Calculations on the Rh-Ru-Ni compound RhRu₄Ni₃ [P2/m] with DFT-HSE06 yield a Debye temperature Θ_D from the average sound velocity of 518.2 K.
With DFT-r2SCAN, we obtain for H-type La₂Si₂O₇ (+1.5% uniaxial strain along [010], other dimensions held) a static relative permittivity of 15.